Calculated properties

We ran r2SCAN+D3(BJ)-ATM on monoclinic tungsten molybdenum rhenium selenide WMo₂ReSe₈ (Pm) and found that its density of states within about 0.4 eV of the Fermi level is 0.451 states/eV per atom. When neutral V_Al (next to 8 Al, 2 Nb and 2 W) in monoclinic Nb-W-Al compound NbWAl₆ (C2/m) (supercell of 24 atoms) is calculated with r2SCAN meta-GGA, the density of states within about 0.4 eV of the Fermi level is 0.166 states/eV per atom. We ran r2SCAN+SOC on In_Sn (site 3 of 3) in trigonal NbSn₃S₇Se (P3m1) (site fraction 1/9) and found that its density of states within about 0.4 eV of the Fermi level is 0.337 states/eV per atom. We ran HSE03 on orthorhombic Ta₅B₂Si (Fmmm) and found that its density of states within about 0.4 eV of the Fermi level is 0.268 states/eV per atom. We ran r2SCAN meta-GGA on Cd_Ag (13-fold site) in tetragonal Ag-Cu compound Ag₂Cu₃ (P4/nmm) (site fraction 1/16) and found that its density of states within about 0.4 eV of the Fermi level is 0.283 states/eV per atom. We ran r2SCAN meta-GGA on monoclinic Hf-In-Ga compound Hf₉In₂Ga₂₅ (C2/m) (short dopant–dopant distance) and found that its density of states within about 0.4 eV of the Fermi level is 0.255 states/eV per atom and its interaction energy of the pair (negative for attraction) is -0.004 eV. We ran DFT-LDA on Sb_As in hexagonal cerium nickel arsenide CeNiAs (P-6m2) (site fraction 1/8) and found that its density of states within about 0.4 eV of the Fermi level is 2.774 states/eV per atom, its spin polarisation near the Fermi level is 25.20 %, its net spin moment of the cell is 2.732 μB and its largest spin moment on one atom is 0.294 μB. When Zr_Ti in cubic Ti-Ni-Cu-Zn compound TiNiCuZn (F-43m) (site fraction 1/8) is calculated with r2SCAN meta-GGA, the density of states within about 0.4 eV of the Fermi level is 0.669 states/eV per atom. When Ga_Au in monoclinic Zr-Nb-Au compound Zr₆NbAu (C2/m) (site fraction 1/4) is calculated with BEEF-vdW, the density of states within about 0.4 eV of the Fermi level is 1.261 states/eV per atom. We ran GFN1-xTB (tight binding) on rhombohedral Ge₂Si₅C₅Sn₂ (R3m) and found that its density of states within about 0.4 eV of the Fermi level is 0.127 states/eV per atom. When Li substituting for Pd in BaPdGa6 (P4/mmm) (1 in 4) is calculated with r2SCAN+SOC, the density of states within about 0.4 eV of the Fermi level is 0.292 states/eV per atom. We ran LAK on orthorhombic WSiGe (Amm2) and found that its density of states within about 0.4 eV of the Fermi level is 0.320 states/eV per atom. When cubic Ti-Ta-Nb-Rh compound TiTaNbRh (F-43m) is calculated with r2SCAN meta-GGA, the density of states within about 0.4 eV of the Fermi level is 0.872 states/eV per atom. We ran HSEsol on Sb_Sn (next to 4 Ge) in rhombohedral Sn₂Si₄CGe₅ (R3) (x_Sb = 12.5%) and found that its density of states within about 0.4 eV of the Fermi level is 0.154 states/eV per atom. We ran DFT (PBEsol) on orthorhombic ordered Zr₃Al₀.₅Ga₀.₅Se (Amm2) and found that its density of states within about 0.4 eV of the Fermi level is 0.635 states/eV per atom, its shear modulus (Hill average) is 47.75 GPa, its Young's modulus (Hill average) is 125.9 GPa, its highest zone-centre vibration of the computed cell is 348.8 cm⁻¹, its energy of mixing from Zr3AlSe and Zr3GaSe in the Cmcm structure is 1.094 meV/atom and its Poisson's ratio (Hill average) is 0.319. When neutral Heᵢ in rhombohedral calcium nickel ruthenium oxide CaNi₂RuO₆ (R3) (supercell of 40 atoms) is calculated with DFT (PBEsol) (remark: doubtful), the density of states within about 0.4 eV of the Fermi level is 0.565 states/eV per atom, the spin polarisation near the Fermi level is -1.14 %, the net spin moment of the cell is 7.52 μB and the largest spin moment on one atom is 1.135 μB. When Pt_Cu in trigonal Sc₃Cu₃SiGe₂ (P31m) (site fraction 1/9) is calculated with HSE06 hybrid DFT, the density of states within about 0.4 eV of the Fermi level is 0.191 states/eV per atom. When MnFe2ZnN (P4/mmm) is calculated with r2SCAN+rVV10, the density of states within about 0.4 eV of the Fermi level is 0.511 states/eV per atom, the spin polarisation near the Fermi level is -63.64 % and the largest spin moment on one atom is 3.201 μB. We ran MS-PBEl on Ca2Zn6Si3 (P31m) and found that its density of states within about 0.4 eV of the Fermi level is 0.219 states/eV per atom. We ran HSE06 hybrid DFT on neutral Sn_Sc in trigonal scandium tin oxide Sc₆Sn₂O (P-3m1) (supercell of 27 atoms) and found that its density of states within about 0.4 eV of the Fermi level is 0.728 states/eV per atom. When tetragonal V-W-Cr compound VWCr₂ (P4/mmm) is calculated with r2SCAN meta-GGA, the density of states within about 0.4 eV of the Fermi level is 0.595 states/eV per atom. When Fe10SnSi (C2/m) is calculated with r2SCAN meta-GGA, the density of states within about 0.4 eV of the Fermi level is 0.601 states/eV per atom, the spin polarisation near the Fermi level is -35.51 % and the largest spin moment on one atom is 2.690 μB. We ran HSE06 hybrid DFT on monoclinic Zr₆C₃N (C2) and found that its density of states within about 0.4 eV of the Fermi level is 0.353 states/eV per atom and its energy of mixing from Zr3N2 and Zr3C2 in the Immm structure is -17.48 meV/atom. When I substituting for Cl in Cs2TaClBr5 (I4mm) (1 in 4) is calculated with DFT (PBEsol), the density of states within about 0.4 eV of the Fermi level is 0.751 states/eV per atom. When Pd_Ru in cubic Nb-Ru-Cu compound NbRuCu₄ (F-43m) (x_Pd = 12.5%) is calculated with HSE06 hybrid DFT, the density of states within about 0.4 eV of the Fermi level is 0.420 states/eV per atom. When Ni substituting for Pt in A15 Nb3Pt (Pm-3n) (12.5% Ni) is calculated with HSE06 hybrid DFT (remark: doubtful: the average over energy may be far from the value at the Fermi level itself, and can even change the other way), the density of states within about 0.4 eV of the Fermi level is 0.839 states/eV per atom. When cubic barium strontium tin oxide Ba₄SrSn₃O₁₂ (Im-3m) is calculated with HSE12s, the density of states within about 0.4 eV of the Fermi level is 0.728 states/eV per atom. When neutral V_C (next to 4 Hf and 2 Ta) in orthorhombic Hf₂Ta₂C₃N (Pmmm) (supercell of 32 atoms) is calculated with DFT (PBEsol), the density of states within about 0.4 eV of the Fermi level is 0.279 states/eV per atom. We ran HSE06 hybrid DFT on Au substituting for Pt (site 2 of 3) in Pt3Al (P4/mbm) (1 in 24) and found that its density of states within about 0.4 eV of the Fermi level is 0.384 states/eV per atom. When Sb_Si in hexagonal WTi₂C₂Si (P6₃/mmc) (site fraction 1/8) is calculated with r2SCAN meta-GGA, the density of states within about 0.4 eV of the Fermi level is 0.446 states/eV per atom. We ran r2SCAN meta-GGA on monoclinic Sc-Ir-Rh-Cu compound Sc₃IrRhCu (C2/m) and found that its density of states within about 0.4 eV of the Fermi level is 0.522 states/eV per atom and its energy of mixing from Sc3Ir2Cu and Sc3Rh2Cu in the Cmmm structure is -4.780 meV/atom. We ran HSE12s on tetragonal chromium phosphide Cr₅P₄ (I4/m) and found that its density of states within about 0.4 eV of the Fermi level is 0.328 states/eV per atom.